Simulation summary

compound & symmetry & system & method & surface energy [J/m²] \\
\hline
Rh$_{5}$NiIn$_{6}$(001) surface & P2/m & film 13.7 angstroms in thickness & PET-OMat-S (machine-learned potential) & 0.94 \\
Sr$_{2}$Zn$_{3}$O$_{5}$(010) surface & Immm & film 6.3 angstroms in thickness & r²SCAN & 0.86 \\